Relaxed structures from a DFT study of these cases:
- a P vacancy with added F near the interface of Al2O3 on In-terminated InP(001)
- a P vacancy near the interface of Al2O3 on In-terminated InP(001)

They can include metastable forms and reference structures, such as a clean host or a free molecule. Learned potentials proposed many of the starting structures, and made any amorphous part.

A periodic cell (Al58FH2In56O98P47), relaxed in HSE06:
262
Lattice="11.8136 0 0 0 11.8136 0 0.3338 0.4991 31.6408" pbc="T T T"
In 0.381 0.119 0.028
In 6.376 5.599 0.04
O 7.538 10.6 0.031
In 11.595 6.195 0.205
In 8.982 3.064 0.276
In 2.687 3.229 0.269
In 5.968 0.066 0.363
In 8.814 9.116 0.664
In 2.863 9.105 0.9
P 4.444 4.674 1.568
P 7.351 1.73 1.695
P 7.251 7.416 1.716
P 10.485 10.7 1.735
P 1.43 1.648 1.813
P 10.281 4.644 1.76
P 1.361 7.418 1.843
P 4.462 10.641 1.982
In 8.894 0.234 3.165
In 11.759 3.145 3.217
In 5.834 3.213 3.155
In 3.024 6.06 3.218
In 8.777 6.08 3.243
In 11.745 9.099 3.231
In 5.902 8.969 3.274
In 2.882 0.28 3.366
P 7.402 10.538 4.641
P 4.436 1.743 4.726
P 10.27 1.722 4.726
P 1.476 4.613 4.667
P 7.303 4.622 4.719
P 4.37 7.585 4.75
P 10.281 7.583 4.683
P 1.428 10.529 4.751
In 5.908 0.197 6.137
In 11.797 6.115 6.129
In 11.75 0.226 6.177
In 2.919 3.177 6.197
In 8.795 3.176 6.199
In 5.866 6.115 6.203
In 2.901 9.076 6.219
In 8.833 9.079 6.167
P 10.296 4.673 7.633
P 7.334 7.628 7.647
P 4.4 10.573 7.638
P 1.425 1.702 7.65
P 7.331 1.686 7.663
P 4.374 4.658 7.674
P 1.41 7.594 7.66
P 10.277 10.567 7.657
In 2.91 0.228 9.113
In 8.811 0.227 9.145
In 5.852 3.175 9.127
In 11.756 3.187 9.115
In 2.896 6.133 9.133
In 8.825 6.16 9.109
In 5.854 9.098 9.129
In 11.743 9.084 9.121
P 4.376 1.702 10.599
P 10.284 1.724 10.605
P 1.404 4.675 10.604
P 7.321 4.696 10.57
P 4.369 7.616 10.6
P 10.264 7.636 10.617
P 1.401 10.58 10.578
P 7.314 10.577 10.611
In 2.877 3.174 12.04
In 8.794 3.234 12.04
In 2.862 9.094 12.033
In 11.745 0.224 12.085
In 5.869 0.261 12.099
In 5.873 6.171 12.081
In 11.747 6.157 12.079
In 8.771 9.106 12.099
P 1.414 1.732 13.54
P 7.339 1.79 13.532
P 4.388 4.629 13.51
P 10.234 4.723 13.539
P 4.337 10.558 13.489
P 7.322 7.624 13.608
P 1.347 7.7 13.565
P 10.198 10.63 13.553
In 2.888 6.151 14.82
In 11.601 3.125 14.944
In 5.83 9.173 15.003
In 2.9 12.04 14.966
In 8.858 0.426 15.081
In 5.873 3.226 15.054
In 8.853 6.19 15.13
In 11.522 9.066 15.057
F 1.331 4.707 15.438
P 4.548 1.515 16.426
P 1.29 10.64 16.387
P 7.176 10.826 16.446
P 4.438 7.486 16.475
P 10.494 1.609 16.647
P 7.405 4.59 16.598
P 10.387 7.51 16.682
In 2.776 8.998 17.539
In 8.737 9.169 17.497
In 3.075 2.97 17.749
In 6.329 6.428 17.945
In 8.899 2.947 18.079
In 1.937 5.467 18.315
In 6.048 0.385 18.435
O 1.455 7.514 18.383
O 7.212 8.141 18.577
In 1.092 11.721 18.68
O 1.622 1.907 18.909
O 7.764 1.407 19.142
O 4.522 3.3 19.24
O 2.744 10.359 19.153
H 9.489 4.022 19.294
O 8.606 10.199 19.398
O 4.375 0.704 19.775
O 3.481 5.971 19.77
Al 0.786 8.141 19.853
Al 7.116 9.29 19.93
O 5.629 10.232 19.856
O 0.841 4.558 19.956
O 6.124 5.845 19.999
O 11.188 9.159 19.986
Al 4.726 4.78 20.088
Al 1.177 2.851 20.324
Al 4.011 10.861 20.301
O 11.638 11.607 20.295
Al 10.064 10.638 20.361
Al 4.415 2.208 20.81
Al 7.974 1.401 20.949
O 11.771 7.002 20.927
O 11.426 2.436 21.01
O 2.232 8.303 20.956
O 6.269 2.155 21.182
Al 3.146 6.846 21.24
O 9.544 0.458 21.314
O 2.659 2.93 21.315
Al 0.496 5.451 21.416
O 7.174 8.246 21.418
Al 6.249 6.718 21.574
O 8.54 3.048 21.714
O 4.816 4.017 21.675
Al 10.821 8.388 21.665
Al 11.367 0.779 21.848
O 9.502 9.665 21.779
O 3.147 10.65 21.919
Al 10.265 3.235 22.121
O 2.16 5.654 22.15
O 7.324 11.931 22.148
Al 6.743 3.646 22.17
O 4.601 6.974 22.191
O 4.293 1.1 22.378
O 10.924 4.876 22.367
Al 2.097 9.285 22.475
O 1.239 0.925 22.569
O 6.979 5.431 22.569
Al 3.109 4.102 22.661
O 9.751 7.402 22.716
O 0.298 9.124 22.676
Al 5.975 1.05 22.824
Al 8.364 8.614 22.792
Al 8.929 11.472 23.031
Al 2.831 12.1 23.033
O 10.806 11.512 23.284
O 10.976 2.313 23.453
O 6.51 2.663 23.613
Al 10.275 5.997 23.625
O 2.8 8.13 23.685
O 1.613 3.764 23.802
O 4.165 4.861 23.903
Al 1.039 2.063 23.975
Al 3.793 6.653 24.046
O 8.432 9.986 23.989
Al 11.767 10.284 23.997
O 7.499 7.698 24.102
O 1.786 10.44 24.138
O 8.803 1.11 24.168
Al 7.383 5.971 24.235
O 8.99 5.148 24.447
O 2.773 1.304 24.537
O 6.143 0.411 24.58
O 11.718 6.37 24.576
Al 7.312 1.718 24.832
Al 1.177 5.125 24.916
Al 10.277 1.629 25.093
O 5.139 6.899 25.132
Al 2.349 9.063 25.13
O 12.056 1.444 25.426
O 2.606 5.98 25.442
Al 8.07 8.931 25.421
O 10.986 9.581 25.402
Al 5.035 4.803 25.451
O 6.806 4.845 25.453
O 9.427 7.567 25.795
O 6.294 9.57 25.806
Al 8.523 4.105 25.928
Al 11.347 7.791 25.859
O 10.2 3.312 25.971
Al 3.634 1.557 26.065
O 4.545 3.144 26.14
Al 5.982 11.281 26.054
O 7.786 2.495 26.291
O 1.235 8.351 26.272
O 3.635 9.022 26.256
Al 5.278 8.213 26.366
O 9.71 0.452 26.498
O 1.023 4.354 26.509
O 4.515 11.969 26.733
Al 10.291 10.516 26.901
Al 0.705 1.043 27.042
O 8.645 9.688 26.987
Al 2.644 5.177 27.179
O 4.545 5.431 27.15
O 11.169 6.57 27.198
O 12.052 11.224 27.235
O 2.338 1.572 27.312
Al 11.38 3.64 27.268
Al 9.403 6.612 27.275
O 6.776 7.489 27.355
O 6.856 12.095 27.395
O 8.754 4.998 27.473
Al 8.394 1.201 27.585
Al 2.582 8.267 27.626
Al 4.81 3.74 27.902
O 11.476 2.049 28.073
O 2.044 6.578 28.119
O 4.421 7.881 28.16
Al 5.745 6.312 28.272
O 3.065 3.906 28.41
Al 7.91 8.757 28.373
O 10.914 9.385 28.405
Al 5.316 0.53 28.499
Al 0.383 6.186 28.549
O 4.833 2.197 28.637
O 6.298 4.585 28.584
O 8.793 2.609 28.759
O 11.686 4.501 28.836
O 9.02 7.373 28.768
O 2.002 9.628 28.769
Al 0.389 10.465 28.792
Al 3.013 2.042 28.949
Al 8.003 4.173 28.933
O 6.507 9.688 29.033
O 9.041 12.026 29.038
O 3.649 12.036 29.295
Al 10.395 1.343 29.385
Al 5.267 8.589 29.575
Al 10.232 8.336 29.738
O 11.695 7.159 29.838
O 8.775 9.478 29.894
Al 3.016 10.571 29.897
Al 7.782 10.998 29.885
O 11.644 11.809 29.859
O 5.917 6.979 29.976
O 6.346 12.153 29.957
O 1.691 2.209 30.145
Al 0.491 3.508 30.195
O 8.1 4.75 30.647
O 4.131 9.384 30.6
O 10.826 2.533 30.75
H 4.22 2.939 30.908
O 1.234 4.729 31.241
O 2.039 10.852 31.321
O 10.465 8.274 31.52

A periodic cell (Al58FH2In56O98P47, charge -1, net moment 1 μB), relaxed in HSE06:
262
Lattice="11.8136 0 0 0 11.8136 0 0.3338 0.4991 31.6408" pbc="T T T"
In 0.386 0.125 0.021
In 6.38 5.608 0.032
O 7.545 10.603 0.02
In 11.599 6.204 0.198
In 8.988 3.073 0.268
In 2.69 3.24 0.269
In 5.979 0.071 0.359
In 8.823 9.124 0.662
In 2.873 9.115 0.894
P 4.45 4.687 1.57
P 7.359 1.739 1.692
P 7.257 7.425 1.715
P 10.491 10.71 1.735
P 1.433 1.658 1.812
P 10.286 4.654 1.757
P 1.367 7.429 1.838
P 4.469 10.651 1.979
In 8.902 0.246 3.174
In 5.843 3.226 3.16
In 11.766 3.159 3.225
In 3.031 6.077 3.226
In 8.785 6.092 3.249
In 11.755 9.113 3.237
In 5.911 8.983 3.282
In 2.89 0.293 3.37
P 10.276 1.736 4.734
P 4.444 1.757 4.729
P 1.481 4.632 4.675
P 7.311 4.635 4.724
P 10.289 7.598 4.687
P 7.409 10.554 4.652
P 4.378 7.602 4.758
P 1.437 10.543 4.756
In 5.915 0.215 6.159
In 11.76 0.24 6.194
In 2.928 3.194 6.209
In 8.803 3.192 6.218
In 5.876 6.131 6.219
In 11.805 6.138 6.151
In 2.91 9.096 6.24
In 8.843 9.094 6.184
P 10.306 4.69 7.645
P 1.434 1.721 7.659
P 7.336 1.707 7.683
P 4.381 4.676 7.683
P 1.418 7.619 7.681
P 7.347 7.642 7.66
P 4.403 10.598 7.658
P 10.29 10.579 7.672
In 2.912 0.256 9.15
In 11.772 3.21 9.139
In 8.836 6.174 9.139
In 5.86 9.113 9.148
In 8.826 0.247 9.167
In 5.854 3.199 9.161
In 2.904 6.149 9.16
In 11.757 9.112 9.167
P 4.359 1.747 10.635
P 10.301 1.747 10.619
P 1.419 4.689 10.629
P 7.323 4.721 10.594
P 4.376 7.633 10.614
P 10.297 7.629 10.645
P 1.404 10.624 10.622
P 7.325 10.594 10.617
In 5.868 0.286 12.098
In 2.884 3.227 12.133
In 8.811 3.259 12.058
In 5.859 6.186 12.131
In 11.787 6.162 12.149
In 2.853 9.089 12.064
In 8.794 9.115 12.1
In 11.768 0.296 12.155
P 7.343 1.806 13.523
P 4.341 10.582 13.473
P 4.361 4.708 13.596
P 10.258 4.701 13.582
P 7.348 7.645 13.609
P 1.405 7.679 13.622
P 10.208 10.646 13.551
P 1.392 1.827 13.663
In 2.91 0.237 14.976
In 5.88 3.252 15.046
In 11.547 9.066 15.036
In 5.866 9.224 14.983
In 8.805 0.387 15.074
In 2.887 6.159 15.13
In 8.88 6.202 15.146
In 11.445 3.08 15.156
P 4.596 1.498 16.404
P 1.323 10.614 16.377
F 0.276 4.547 16.535
P 4.578 7.611 16.489
P 7.169 10.825 16.461
P 7.428 4.589 16.599
P 10.394 1.442 16.714
P 10.403 7.544 16.682
In 2.811 8.975 17.546
In 8.75 9.189 17.49
In 3.111 2.942 17.73
In 6.361 6.443 17.935
In 8.893 2.92 18.083
In 1.817 5.405 18.052
O 1.456 7.491 18.334
In 6.04 0.398 18.413
O 7.293 8.113 18.61
In 1.089 11.687 18.666
O 1.641 1.853 18.889
O 7.743 1.397 19.157
O 4.572 3.242 19.224
O 2.738 10.335 19.159
H 9.485 3.986 19.303
O 8.605 10.217 19.401
O 3.462 5.92 19.678
O 4.388 0.668 19.779
Al 0.775 8.107 19.798
O 0.836 4.54 19.854
Al 7.13 9.279 19.931
O 5.624 10.18 19.866
Al 4.712 4.755 20.027
O 6.116 5.828 19.977
O 11.191 9.147 19.964
Al 1.183 2.843 20.26
Al 4.018 10.825 20.293
O 11.639 11.588 20.295
Al 10.068 10.63 20.351
Al 4.411 2.184 20.791
Al 7.967 1.389 20.949
O 11.752 6.981 20.883
O 2.219 8.263 20.918
O 11.444 2.425 20.99
Al 3.137 6.793 21.14
O 6.26 2.135 21.195
O 9.545 0.456 21.317
O 2.653 2.914 21.279
Al 0.493 5.421 21.323
O 7.172 8.229 21.424
Al 6.232 6.704 21.541
O 4.809 4.015 21.64
Al 10.828 8.371 21.636
O 8.534 3.039 21.707
Al 11.376 0.769 21.831
O 9.511 9.65 21.768
O 3.149 10.619 21.913
Al 10.268 3.219 22.087
O 2.147 5.625 22.086
O 4.572 6.957 22.143
Al 6.725 3.643 22.153
O 7.324 11.923 22.155
O 10.936 4.86 22.321
O 4.282 1.083 22.377
Al 2.099 9.244 22.433
O 1.24 0.906 22.566
Al 3.108 4.096 22.614
O 6.968 5.428 22.553
O 9.759 7.388 22.701
O 0.302 9.104 22.658
Al 5.968 1.048 22.814
Al 8.372 8.601 22.78
Al 8.934 11.47 23.023
Al 2.826 12.067 23.03
O 10.809 11.507 23.281
O 10.978 2.312 23.436
O 6.502 2.668 23.608
Al 10.294 5.972 23.584
O 2.795 8.119 23.67
O 1.626 3.752 23.785
O 4.162 4.858 23.87
Al 1.047 2.056 23.955
Al 3.801 6.65 23.986
O 8.441 9.979 23.978
Al 11.773 10.271 23.973
O 7.509 7.692 24.101
O 1.785 10.435 24.129
O 8.805 1.109 24.163
Al 7.397 5.964 24.209
O 9.001 5.141 24.424
O 2.772 1.284 24.534
O 6.142 0.415 24.579
O 11.719 6.353 24.561
Al 7.312 1.723 24.817
Al 1.187 5.113 24.891
Al 10.283 1.63 25.072
O 5.131 6.899 25.101
Al 2.35 9.055 25.108
O 12.059 1.456 25.415
Al 5.03 4.815 25.422
O 6.808 4.852 25.435
O 2.614 5.968 25.424
Al 8.076 8.927 25.407
O 10.993 9.574 25.388
O 9.431 7.569 25.792
Al 11.35 7.779 25.837
O 6.296 9.571 25.796
Al 8.525 4.107 25.91
Al 3.638 1.556 26.05
O 10.2 3.311 25.961
Al 5.988 11.282 26.048
O 4.544 3.15 26.123
O 3.635 9.02 26.239
O 7.785 2.498 26.28
Al 5.277 8.21 26.339
O 1.238 8.342 26.257
O 9.718 0.452 26.488
O 1.025 4.352 26.493
O 4.522 11.973 26.732
Al 10.298 10.513 26.88
Al 0.71 1.045 27.026
O 8.649 9.691 26.974
O 4.55 5.436 27.133
Al 2.645 5.179 27.155
O 11.173 6.567 27.188
O 12.057 11.225 27.222
O 2.344 1.573 27.303
Al 11.385 3.639 27.252
Al 9.407 6.612 27.265
O 6.774 7.492 27.342
O 6.863 12.094 27.392
O 8.753 5 27.459
Al 8.401 1.204 27.571
Al 2.583 8.267 27.608
Al 4.814 3.745 27.88
O 11.483 2.05 28.063
O 2.048 6.578 28.106
O 4.419 7.884 28.149
Al 5.744 6.315 28.258
O 3.069 3.91 28.393
Al 7.911 8.76 28.357
O 10.918 9.388 28.396
Al 5.321 0.536 28.491
Al 0.387 6.186 28.537
O 4.837 2.204 28.627
O 6.3 4.589 28.573
O 8.799 2.614 28.748
O 11.692 4.501 28.823
O 9.021 7.375 28.757
O 2.005 9.631 28.759
Al 0.392 10.469 28.779
Al 3.017 2.049 28.935
Al 8.005 4.177 28.919
O 6.509 9.691 29.022
O 9.045 12.033 29.032
O 3.653 12.041 29.29
Al 10.401 1.348 29.374
Al 5.268 8.592 29.56
Al 10.233 8.341 29.725
O 11.692 7.155 29.828
O 11.651 11.813 29.85
O 8.776 9.481 29.878
Al 3.019 10.576 29.886
Al 7.785 11.001 29.873
O 5.918 6.983 29.965
O 6.348 12.157 29.952
O 1.699 2.215 30.137
Al 0.498 3.513 30.184
O 8.104 4.755 30.635
O 4.135 9.388 30.591
O 10.832 2.538 30.741
H 4.225 2.96 30.902
O 1.238 4.735 31.231
O 2.046 10.859 31.314
O 10.473 8.288 31.507

A periodic cell (Al58FH2In56O98P47, charge -2), relaxed in HSE06:
262
Lattice="11.8136 0 0 0 11.8136 0 0.3338 0.4991 31.6408" pbc="T T T"
In 0.389 0.131 0.02
In 6.387 5.613 0.035
O 7.542 10.609 0.02
In 11.604 6.21 0.2
In 8.995 3.079 0.266
In 2.697 3.243 0.27
In 5.98 0.085 0.353
In 8.828 9.134 0.657
In 2.879 9.129 0.898
P 4.45 4.704 1.565
P 7.358 1.755 1.686
P 7.259 7.439 1.71
P 10.49 10.727 1.73
P 1.431 1.671 1.812
P 10.286 4.667 1.754
P 1.368 7.446 1.834
P 4.471 10.672 1.978
In 8.903 0.266 3.171
In 5.845 3.246 3.158
In 11.77 3.178 3.227
In 3.033 6.098 3.223
In 8.788 6.112 3.249
In 11.756 9.134 3.234
In 5.916 9.004 3.28
In 2.891 0.313 3.373
P 7.408 10.58 4.645
P 4.443 1.784 4.724
P 10.272 1.762 4.727
P 1.481 4.661 4.668
P 7.309 4.659 4.719
P 10.288 7.624 4.681
P 4.375 7.629 4.75
P 1.434 10.567 4.752
In 5.916 0.246 6.159
In 11.758 0.271 6.193
In 2.931 3.23 6.206
In 8.803 3.221 6.219
In 5.874 6.16 6.217
In 11.806 6.17 6.152
In 2.909 9.124 6.241
In 8.845 9.124 6.182
P 1.426 1.766 7.641
P 10.303 4.725 7.636
P 7.341 7.677 7.646
P 4.398 10.636 7.647
P 7.333 1.741 7.678
P 4.38 4.71 7.681
P 1.415 7.653 7.679
P 10.285 10.616 7.665
In 2.907 0.31 9.137
In 11.774 3.255 9.141
In 8.827 6.209 9.133
In 5.857 9.152 9.142
In 8.825 0.285 9.172
In 5.857 3.238 9.17
In 2.901 6.184 9.168
In 11.754 9.156 9.171
P 4.352 1.788 10.627
P 10.296 1.797 10.611
P 1.418 4.724 10.63
P 7.32 4.768 10.593
P 4.374 7.681 10.599
P 10.283 7.67 10.625
P 7.317 10.634 10.608
P 1.393 10.695 10.599
In 2.843 9.153 12.035
In 5.86 0.329 12.099
In 8.811 3.308 12.065
In 5.836 6.228 12.144
In 11.79 6.227 12.143
In 8.786 9.152 12.099
In 11.763 0.355 12.162
In 2.904 3.282 12.154
P 7.324 1.861 13.514
P 4.343 10.616 13.464
P 10.182 10.709 13.534
P 10.269 4.75 13.581
P 4.318 4.807 13.607
P 7.342 7.689 13.603
P 1.397 7.769 13.561
P 1.397 1.873 13.675
In 2.9 0.246 14.98
In 5.858 3.346 15.011
In 11.543 9.118 14.991
In 5.84 9.242 15.009
In 8.759 0.418 15.073
In 8.871 6.242 15.149
In 11.424 3.112 15.171
In 2.642 6.107 15.2
P 4.567 1.587 16.355
P 4.55 7.585 16.422
P 1.338 10.598 16.375
P 7.14 10.862 16.482
P 7.426 4.619 16.594
P 10.377 1.443 16.695
F 11.805 4.499 16.739
P 10.398 7.611 16.651
In 8.724 9.216 17.496
In 2.816 8.927 17.55
In 3.062 2.958 17.762
In 1.72 5.358 17.914
In 6.305 6.473 17.912
In 8.927 2.968 18.069
In 6.013 0.606 18.306
O 1.445 7.464 18.343
O 7.314 8.088 18.609
In 1.095 11.638 18.674
O 1.655 1.78 18.939
O 7.752 1.447 19.143
O 4.613 3.168 19.223
O 2.727 10.299 19.163
H 9.501 4.019 19.308
O 8.576 10.198 19.431
O 3.489 5.878 19.654
O 4.46 0.592 19.782
Al 0.768 8.074 19.801
O 0.818 4.511 19.864
Al 4.726 4.707 19.998
O 6.13 5.79 19.961
O 11.176 9.11 19.974
Al 7.108 9.224 19.95
O 5.541 9.948 19.995
Al 1.184 2.823 20.26
Al 4.029 10.749 20.292
O 11.629 11.544 20.296
Al 10.055 10.595 20.355
Al 4.418 2.133 20.784
Al 7.969 1.371 20.938
O 11.752 6.96 20.907
O 2.221 8.227 20.918
O 11.444 2.393 21
Al 3.155 6.758 21.099
O 6.263 2.103 21.203
O 9.544 0.436 21.315
O 2.666 2.886 21.277
Al 0.501 5.397 21.32
O 7.218 8.16 21.435
Al 6.238 6.666 21.522
O 4.822 3.995 21.631
Al 10.832 8.351 21.649
O 8.535 3.019 21.709
Al 11.378 0.734 21.812
O 9.519 9.637 21.793
O 3.125 10.601 21.915
Al 10.271 3.198 22.087
Al 6.719 3.621 22.148
O 2.164 5.606 22.078
O 4.577 6.935 22.136
O 7.331 11.902 22.158
O 10.942 4.838 22.326
O 4.282 1.053 22.377
Al 2.104 9.211 22.421
O 1.232 0.888 22.57
Al 3.123 4.078 22.596
O 6.97 5.403 22.556
O 9.772 7.373 22.727
O 0.31 9.09 22.667
Al 5.971 1.023 22.807
Al 8.377 8.574 22.791
Al 8.936 11.446 23.018
Al 2.819 12.044 23.026
O 10.811 11.498 23.286
O 10.976 2.318 23.455
O 6.5 2.649 23.607
Al 10.305 5.946 23.586
O 2.801 8.108 23.674
O 1.635 3.737 23.781
Al 1.04 2.046 23.948
O 4.169 4.844 23.861
Al 3.818 6.639 23.947
O 8.439 9.961 23.988
Al 11.781 10.263 23.975
O 7.513 7.673 24.122
O 8.808 1.088 24.169
Al 7.403 5.944 24.204
O 1.785 10.428 24.152
O 9.006 5.127 24.434
O 2.772 1.271 24.531
O 6.145 0.399 24.581
O 11.725 6.333 24.57
Al 7.315 1.708 24.811
Al 1.198 5.094 24.887
Al 10.286 1.62 25.069
O 5.122 6.886 25.099
Al 2.352 9.041 25.108
O 12.061 1.448 25.418
Al 5.023 4.821 25.419
O 6.805 4.843 25.439
O 2.624 5.943 25.429
Al 8.077 8.913 25.412
O 10.998 9.563 25.392
O 9.437 7.564 25.804
Al 11.352 7.763 25.836
O 6.294 9.56 25.803
Al 8.521 4.096 25.914
Al 3.637 1.551 26.041
O 10.193 3.297 25.975
Al 5.989 11.272 26.049
O 4.537 3.149 26.126
O 3.635 9.01 26.246
O 7.781 2.484 26.28
Al 5.274 8.197 26.333
O 1.241 8.326 26.261
O 9.721 0.442 26.496
O 1.026 4.338 26.494
O 4.525 11.972 26.732
Al 10.3 10.503 26.876
Al 0.712 1.036 27.025
O 8.648 9.683 26.98
O 4.552 5.433 27.141
Al 2.645 5.17 27.153
O 11.174 6.556 27.193
O 12.06 11.216 27.226
O 2.346 1.565 27.302
Al 11.388 3.626 27.251
Al 9.409 6.603 27.27
O 6.768 7.485 27.348
O 6.865 12.081 27.397
O 8.748 4.994 27.463
Al 8.402 1.196 27.569
Al 2.582 8.256 27.61
Al 4.814 3.74 27.879
O 11.488 2.04 28.068
O 2.048 6.567 28.112
O 4.414 7.875 28.159
Al 5.74 6.31 28.264
O 3.069 3.903 28.397
Al 7.908 8.754 28.359
O 10.918 9.383 28.401
Al 5.32 0.532 28.486
Al 0.388 6.174 28.539
O 4.839 2.201 28.63
O 6.298 4.583 28.582
O 8.797 2.608 28.752
O 11.692 4.49 28.824
O 9.019 7.37 28.762
O 2.003 9.622 28.765
Al 0.391 10.463 28.783
Al 3.018 2.043 28.931
Al 8.004 4.172 28.921
O 6.508 9.687 29.026
O 9.043 12.03 29.038
O 3.653 12.036 29.286
Al 10.401 1.342 29.374
Al 5.265 8.589 29.562
Al 10.233 8.338 29.727
O 11.685 7.141 29.83
O 8.773 9.476 29.886
Al 3.018 10.572 29.886
Al 7.781 10.999 29.872
O 11.65 11.807 29.854
O 5.919 6.982 29.97
O 6.344 12.154 29.95
O 1.704 2.21 30.14
Al 0.504 3.508 30.184
O 8.109 4.758 30.635
O 4.136 9.388 30.594
O 10.837 2.535 30.743
H 4.237 2.947 30.92
O 1.244 4.734 31.228
O 2.049 10.865 31.314
O 10.487 8.302 31.507
